DFT results

Cd3ZnSe4 (space group P3m1) / PBEsol / unit-cell parameter a 4.207 angstrom / unit-cell parameter c 13.87 angstrom / mass per unit volume 5.614 g/cm3 / average nearest-neighbor distance 2.558 angstrom / shortest Cd–neighbor distance in the first coordination shell 2.607 angstrom / longest Cd–neighbour distance in the first coordination sphere 2.630 angstrom
ordered Ge0.5Si0.5O2 (space group Imm2, #44) / r2SCAN / unit-cell parameter a 5.414 angstrom / length of lattice vector b 8.880 angstrom / unit-cell parameter c 9.362 angstrom / mass per unit volume 2.431 g/cm3 / average nearest-neighbor distance 1.634 angstrom / shortest Ge–neighbor distance in the first coordination shell 1.716 angstrom
delafossite YCuO2 (space group R-3m, #166), +1% uniaxial strain along [0001] / PBEsol / unit-cell parameter a 3.499 angstrom / unit-cell parameter c 17.10 angstrom / mass per unit volume 5.067 g/cm3 / average nearest-neighbor distance 1.929 angstrom / shortest Cu–neighbor distance in the first coordination shell 1.815 angstrom / longest Cu–neighbour distance in the first coordination sphere 1.815 angstrom [experiment: unstrained YCuO2 (delafossite, R-3m): a = 3.533, c = 17.136 Å]
LaYCo4Au4As4 (space group Pm, #6), -1% uniaxial strain along [100] / PBEsol / unit-cell parameter a 7.426 angstrom / length of lattice vector b 3.765 angstrom / unit-cell parameter c 8.403 angstrom / mass per unit volume 11.02 g/cm3 / average nearest-neighbor distance 2.494 angstrom / shortest La–neighbor distance in the first coordination shell 2.999 angstrom